Calculations on the (10-10) surface of Ca3NiAl3Si2 in P-62m (17.7 Å film) with DFT (PBEsol) yield an E_vac − E_F of 3.06 eV.
With HSE06 hybrid DFT, we obtain for the (100) facet of MnAg3S4 in I-42m, tetragonal (5.6 Å film) an electron affinity (EA) of 5.35 eV.
With DFT (PBEsol), we obtain for RuCoCuAl in F-43m, cubic a lattice constant a of 5.784 Å.
With DFT-LDA, we obtain for the (11-20) facet of Ru7Co in P-6m2, hexagonal (4.0 Å film) a DOS near E_F (about ±0.2 eV) of 1.508 states/eV per atom, a spin polarization near the Fermi level of -1.93 % and a highest spin magnetic moment among all atomic sites of 1.446 μB.
With DFT (PBEsol), we obtain for ordered KTe0.5S1.5 in P2_1/c, monoclinic a formation enthalpy of -0.74 eV per atom.
Calculations on a slab cut parallel to the (101) plane of YNi2Cu4 (about 8 Å thick (on the ordered crystal's own axes), with Pd for the outermost Cu) with MS-PBEl yield an E_vac − E_F of 4.60 eV.
With AM05, we obtain for thallium at the gallium position (site 1 of 2) in InGa3Al2As6 in C2, monoclinic (1 in 12) (remark: doubtful: it includes the strain energy of another functional's geometry) a substitution energy of 1.04 eV.
Calculations on a neutral oxygen-site vacancy (site 4 of 4) in HFeO2 in P1, triclinic (32-atom cell) with rVV10 yield a M_tot per cell of 0.000 μB and a highest spin magnetic moment among all atomic sites of 3.556 μB.
With r2SCAN meta-GGA, we obtain for S substituting for P in CrP in P-6m2 (5.56% S) a DOS near E_F (about ±0.4 eV) of 0.528 states/eV per atom.
With r2SCAN meta-GGA, we obtain for NiTi2O5 in Cmcm, orthorhombic a hole effective mass (harmonic mean over directions) of 1.552 m_e and a highest spin magnetic moment among all atomic sites of 1.653 μB.
With HSEsol, we obtain for NbW2S3Te3 in Cm, monoclinic a DOS near E_F (about ±0.4 eV) of 0.253 states/eV per atom.
Calculations on Ir2SnPb7 in Cm, monoclinic with PET-MAD-S 1.6 (machine-learned potential) yield a polycrystalline transverse sound velocity of 1.292 km/s and a Debye temperature (elastic) of 144.2 K.
Calculations on a neutral fluorine interstitial in NbMoSeTe3 in P3m1, trigonal (24-atom cell) with r2SCAN+rVV10 yield a maximum host-atom displacement Δr_max of 0.103 Å.
Calculations on ordered Ba0.5Sr0.5Sn0.5Ge0.5N2 in I-4, tetragonal with MACE-MPA-0 (machine-learned potential) yield a formation energy referenced to the I-4 phases of BaSrSn2N4 and BaSrGe2N4 of 8.193 meV per atom.
Calculations on NbRu3Co2Al4 in P4mm, tetragonal with DFT (PBEsol) yield a volume per atom of 13.1 Å3/atom.
With r2SCAN meta-GGA, we obtain for a neutral copper antisite on the aluminum site (site 1 of 2) in CoCu4Al2 in I4mm, tetragonal (35-atom cell) an average displacement of first-nearest-neighbor atoms away from the defect site of -0.044 Å and a maximum host-atom displacement Δr_max of 0.094 Å.